r2SCAN-D4/SMD//B3LYP-D4 run on aqueous cleavage of the Si-O bond of SiF2-O in the ring SiF2O(SiH2O)4 (a cluster model of SiO2) by acid hydrolysis with H3O⁺, 3 additional explicit water molecules, 1 M etchant, associative mechanism (remark: this method missed its lab check; the change with temperature is unreliable; probably too high, as the hydronium must stay beside the bond) finished: decadic logarithm of the Eyring–Polanyi rate per bond in s⁻¹ at 80 °C with etchant at 1 mol dm⁻³ = 0.0, decadic logarithm of the Eyring–Polanyi rate per bond in s⁻¹ at 160 °C with etchant at 1 mol dm⁻³ = 0.3
RPBE run on Ta at a (10-13)[1-210] STGB in hcp Ru, solute coverage 1.5 atoms/nm² (remark: the same calculation in r2SCAN missed its lab check) finished: energy change on moving the solute from its most stable bulk Ru site to the most stable segregation site (negative if bound) = -0.54 eV
HSE06 on r2SCAN geometries run on cubic InP (F-43m), CTB on (111), rotation twin, n = 10×10²⁰ cm⁻³ (remark: not checked against measurements; the cell has little or no gap) finished: planar fault energy = 8.4 mJ/m²
r2SCAN+rVV10 run on clean NiAl(110) surface after uptake of 8.7 Br atoms/nm², 0.92 nm² slab cell finished: mean Bader charge (added Br bonded to 2 Al and 1 Ni) = -0.67 e, mean Br-Ni bond length (added Br bonded to 2 Al and 1 Ni) = 2.451 Å, mean Br-Al bond length (added Br bonded to 2 Al and 1 Ni) = 2.639 Å
ωB97M-V/SMD//B3LYP-D4 run on intermediate formed during Ga–O scission of the Ga2O3 model cluster Ga(OH)2(H2O)-OGa(OH)2(H2O) by aqueous H3PO4, 3 further explicit waters, etchant at 1 mol/L, a path on which the metal first binds the new group; at this point: with the bond whole and a new group other than water on the metal finished: Wiberg bond index of the Ga–O bond to the leaving group = 0.42, central Ga atomic charge (IAO) = 1.36 e, IAO atomic charge on the departing O atom = -0.81 e
ωB97X-D3(BJ) run on gaseous SeOBr⁻, triplet, anion of: bromooxoselenium (remark: a ground state's spin is unsure) finished: Hirshfeld charge of the selenium atom = 0.13 e, Hirshfeld charge of the oxygen atom = -0.36 e, Hirshfeld charge of the bromine atom = -0.77 e, Hirshfeld spin on Se = 1.28, Hirshfeld spin on O = 0.67, Hirshfeld spin on Br = 0.05
r²SCAN run on interstitial O2 molecule in 1:4:1 amorphous In-Ga-Zn oxide (ratio In:Ga:Zn), void-adjacent site whose q = 0 configuration is triplet O2 with neither O metal-bound (remark: a learned potential made the glass; not checked against measurements, and a related check on crystals missed; one site in one model) finished: (0/2-) level's depth below the conduction band minimum = 0.64 eV, (0/-) level's depth below the conduction band minimum = 0.74 eV, (-/2-) level's depth below the conduction band minimum = 0.54 eV
ωB97X-D3(BJ) run on gaseous Ru(CO)2(N2)⁻, doublet, anion of: dicarbonyl(dinitrogen)ruthenium finished: zero-point energy = 0.628 eV, lowest harmonic frequency = 48 cm⁻¹, highest harmonic vibrational frequency = 2132 cm⁻¹
transition-state theory on r2SCAN+rVV10 run on amorphous SiO2 with 4.1 OH per nm², reaction O-H* + Hf(NMe2)4 → O-Hf(NMe2)3* + HNMe2 (Hf(NMe2)4 = tetrakis(dimethylamido)hafnium) at a full inhibitor layer of 2,2,6,6-tetramethyl-3,5-heptanedione (enol) (bound by Hthd + OH* → C11H19O2* + H2O; 1.4 per nm²), less one molecule per cell,, 1.45 nm² cell, gas at 10 Pa (remark: not checked against measurements; from a constrained structure, not a true saddle; one patch of a glass that a learned potential made; the slab has a lower form; with estimated vibrations) finished: Arrhenius activation energy of the reaction from the adsorbed state at 250 °C = 0.14 eV, log10(A / s⁻¹) for the reaction from the adsorbed state at 250 °C = 13.1, log10 of the rate constant from the adsorbed state in s⁻¹ at 250 °C = 11.7, log10 γ (γ = reaction probability per collision) at 250 °C = -0.4
r²SCAN run on low-density amorphous InGaZnO4 (5.53 g/cm³), In atom (with a share of the trapped electrons; neighbours O at 2.20, 2.24, 2.26 and 2.34 Å; nearest metal Zn at 2.70 Å; 3.88 Å from the defect) at interstitial H (charge -1; as a hydroxyl; nearest metals In at 2.5 Å, In at 2.7 Å, Ga at 2.9 Å, In at 3.0 Å and Ga at 3.0 Å) (remark: a learned potential made the glass; it may ionize in a larger cell; metals trap two of the electrons, and in HSE06 such forms are almost never as stable as charge +1) finished: Δns in the atomic sphere relative to the same atom without the defect = 0.18
optB88-vdW//rev-vdW-DF2 run on the reaction HI* → H* + I* on Rh(111) precovered with 6.0 I per nm², 1.01 nm² cell (remark: the same calculation in rev-vdW-DF2 missed its lab check on clean surfaces' barriers; the saddle is mainly another motion than the bond's breaking) finished: transition-state energy relative to the adsorbed reactant = 0.21 eV, activation energy of the reverse reaction from the separately adsorbed products = 1.10 eV
r2SCAN+rVV10 with HSE06 band edges run on 2H-WSe2 (P63/mmc), substitutional Cr on the W site, under the most favourable growth conditions for the dopant, Δμ_Cr = -2.11 eV and Δμ_W = -1.83 eV relative to the elemental phases (remark: not checked against measurements) finished: defect formation energy at the valence band maximum (q = -1) = 1.99 eV, defect formation energy at the valence band maximum (q = -2) = 3.60 eV